| formula | symmetry | system | method | calculated band gap [eV] |
|---|---|---|---|---|
| TlHfS2Cl | P21/m | (001) slab, film thickness 8.4 Å | HSE06 hybrid DFT | 2.5 |
| Ni2Zr2Ge3 | Cmcm | (010) slab, film thickness 8.5 Å | HISS | 0.0 |
| SrSeO3 | P21/m | (100) slab, film thickness 8.4 Å | r2SCAN meta-GGA | 4.4 |
| Nb5Mo3 | P4/mmm | (110) slab, film thickness 6.8 Å | r2SCAN meta-GGA | 0.0 |
| ordered Sc0.5Ga0.5N | C2/m | - | HSE06 hybrid DFT | 2.4 |
| ordered W0.5Mo0.5S0.5Te1.5 | P21/m | - | mTASK | 1.0 |
| AuBi | Fddd | (010) surface, 9.1 Å film | HISS | 0.0 |
| Cu2CdSiSe3Te | Cm | (010) slab, film thickness 8.2 Å | HSE06 hybrid DFT | 2.3 |
| Sc4CNO2 | I4/mmm | (100) slab, film thickness 4.5 Å | HISS | 0.0 |
| SrRuFeGe2 | I-4m2 | (100) slab, film thickness 6.1 Å | r2SCAN meta-GGA | 0.0 |
| Sc4Bi2O | I4/mmm | - | HISS | 0.0 |
| Mg4Pd3Au | R-3m | (11-20) slab, film thickness 6.7 Å | HSE06 hybrid DFT | 0.0 |
| YTaIr2Sb2 | Pmn21 | (010) slab, film thickness 9.0 Å | SCAN+rVV10 | 0.0 |
| GaBiO4 | Cmmm | - | HSE12 | 1.2 |
| Co2NiCu3 | P3m1 | (11-20) slab, film thickness 7.4 Å | DFT (PBEsol) | 0.0 |
| Au5Ag | P-62m | - | r²SCAN+SOC | 0.0 |
| Ba2Ag2AsSb | P-6m2 | - | SG4 | 0.0 |
| RuRh2Ga3 | P4/mmm | (101) slab, film thickness 8.5 Å | HISS | 0.0 |
| Zr3NO | R-3 | (0001) slab, film thickness 15.6 Å | SOGGA | 0.0 |
| TiMo2SiC4 | P3m1 | - | HSE06 hybrid DFT | 0.0 |
| CdZn5Se4TeS | P3 | - | SOGGA11-X | 4.2 |
| YSn3 | - | film, in (111) orientation,, with a thickness of about 11 Å | r2SCAN meta-GGA | 0.0 |
| Cu2CdSiTe4 | Aem2 | - | OFR2 | 0.0 |
| NpOs2Si2 | I4/mmm | (100) surface, 4.1 Å film | PBEsol+SOC | 0.0 |